Calculated properties

AlGa in P3m1; r2SCAN meta-GGA; net magnetic moment μ 0.00 μB per atom
cubic Laves phase Al2Ho; r2SCAN meta-GGA (remark: 4f levels left out); theoretical VBM–CBM gap 0.00 eV
Mg2Pt2BiSb in R3m; r2SCAN meta-GGA; theoretical VBM–CBM gap 0.00 eV
AlNi6V in Fm-3m; r2SCAN meta-GGA; highest magnetic moment on any atom 0.33 μB; magnetization 0.02 T; magnitude of the spin polarization at the Fermi level 56 %; lowest energy among non-FM spin configurations, referenced to FM 2 meV per magnetic atom
LuRbS2 in R-3m; HSE06 hybrid DFT; theoretical smallest direct gap 4.14 eV
YBiCl6 in R-3, Ca on Y's site; r²SCAN+rVV10, against HSE06's band edges; position of the defect's donor level below E_CBM 4.56 eV; dopant's acceptor transition level relative to the VBM 0.83 eV; depth of the defect's deepest level from the nearer band edge 0.83 eV
Be2Si2Tb in I4/mmm, (114) face; r2SCAN meta-GGA; E_surf 0.98 J m⁻²
Ac3In in Pm-3m, (111) face; r²SCAN+rVV10; WF 3.05 eV